Simulation summary

With GGA-PBEsol, we obtain for ordered In$_{0.5}$Ga$_{0.5}$P (P3m1) a bulk modulus of 73 GPa.

With MACE-MPA-0+D3(BJ) (machine-learned potential), we obtain for ZnAl$_6$SiN$_8$ (Pm) a bulk modulus of 189 GPa.

With GGA-PBE, we obtain for Sc$_6$Lu$_2$CN (Fm-3m) a bulk modulus of 77 GPa.

Calculations on Pb3CdSeTe3 (Pmmm) with GFN1-xTB (tight binding) yield a bulk modulus of 80 GPa.

With GGA-PBEsol, we obtain for LiTaO$_3$ (P4/mbm) a bulk modulus of 160 GPa. In experiments on LiTaO3 (trigonal, R3c), the bulk modulus is 126.36 GPa (298 K, Hill average of measured adiabatic single-crystal elastic constants).

With GGA-PBE, we obtain for YSc2AlN4 (P4/mmm) a bulk modulus of 179 GPa.

With MACE-MPA-0 (machine-learned potential), we obtain for CoPdCu (P3m1) a bulk modulus of 161 GPa.

With PET-OMat-S (machine-learned potential), we obtain for Pd$_5$PtGeSi$_2$ (Amm2) a bulk modulus of 160 GPa.

Calculations on Ge$_3$C (P-4m2) with GGA-PBE yield a bulk modulus of 92 GPa.

With MACE-MPA-0 (machine-learned potential), we obtain for TiPd (Pm-3m) (on the lattice of HfPd) a bulk modulus of 73 GPa.

With AM05, we obtain for W a bulk modulus of 337 GPa. Experimentally, W (Im-3m) has a bulk modulus of 310 GPa (bcc, 298 K).

Calculations on Cs2InGaSe4 (I-42m) with GGA-PBEsol yield a bulk modulus of 22 GPa.